Computed values

Calculations on K₃Tl₃CrBr₈ (space group #12) with r²SCAN+U+rVV10 yield a conduction-band effective mass along c of 2.0 m0 and an electron effective mass m_e* along the b direction of 4.5 m0.
With r²SCAN, we obtain for Rb₂ScF₅ (space group #12) an electron effective mass m_e* along the b direction of 2.1 m0.
With r²SCAN, we obtain for Ca₂PdSnO₆ (space group #14) an electron effective mass m_e* along the b direction of 1.6 m0, an electron effective mass m_e* at 26° to [101] of 2.0 m0 and an electron effective mass m_e* at 9° to [101̄] of 2.4 m0.
Calculations on SrCa₂MnCl₈ (space group #10) with r²SCAN+U+rVV10 yield an electron effective mass m_e* along the b direction of 1.9 m0, an electron effective mass m_e* at 2° to [101] of 4.8 m0 and an electron effective mass along [101̄] of 16 m0.
Calculations on CaLaMgTaO₆ (space group #7) with r²SCAN yield an electron effective mass m_e* along the b direction of 1.9 m0, an electron effective mass m_e* at 16° from c of 2.4 m0 and a conduction-band effective mass 16° off the bc-plane normal of 5.1 m0.
With r²SCAN, we obtain for KTaCl2F4 (space group P42/mcm) an effective mass of electrons in the (001) plane of 11 m0 and a conduction-band effective mass along c of 27 m0.
Calculations on Cs2MgMnBr6 (space group R-3m) with r²SCAN+U+rVV10 yield an effective mass of electrons in the (001) plane of 0.39 m0 and a conduction-band effective mass along c of 1.6 m0.
With r²SCAN+rVV10, we obtain for Ag₂Sn₃Te₄ (space group #12) a conduction-band effective mass 13° off the bc-plane normal of 0.18 m0 and an electron effective mass perpendicular to that direction of 0.12 m0.